First-principles data

Crystal  Case  Theory  Remark  Stable charge across the gap of amorphous Si3N4 [e]
O substituting for N near the interface of SiO₂ on Si₃N₄  layer: amorphous Si₃N₄, distance from interface 2: 2.4 Å, bonded atoms: 3 Si  HSE06 hybrid DFT  one site in one model; shallow levels aren't counted  1